Simulation summary

crystal	symmetry	case	theory	remark	formation energy [eV]
Cs2CaCd2Te4	#12	Ca_{Cd}⁰, 36-atom supercell, referenced to the pure elements	HSE06 hybrid DFT	-	-1.83
FeCo2Pt	#123	Co_{Fe}⁰, 32-atom supercell, referenced to the pure elements	PET-OMat-S (machine-learned potential)	-	0.21
La6Ge2AsTe3	P-1	neutral La vacancy (next to 1 As, 2 Ge and 3 Te), 36-atom cell, from the pure elements	r2SCAN meta-GGA	-	4.56
Zr3ZnN	#63	Va_{Zr}⁰ (15-fold site), 30-atom supercell, referenced to the pure elements	DFT (PBEsol)	-	3.62
MgLaRh4	#216	Va_{Rh}⁰, 24-atom supercell, referenced to the pure elements	DFT (PBEsol)	-	1.48
La2YPt4Ga3	#21	Ga_{Pt}⁰ (site 3 of 3), 30-atom supercell, referenced to the pure elements	HSE06 hybrid DFT	doubtful: it includes the strain energy of another functional's geometry	1.57
HgZn2S2Se	R3m	neutral S interstitial, 24-atom cell, from the pure elements	MACE-MPA-0 (machine-learned potential)	-	2.12
AgCuNiSn	#166	Va_{Sn}⁰ (next to 6 Cu and 2 Ni), 32-atom supercell, referenced to the pure elements	r2SCAN meta-GGA	doubtful	0.36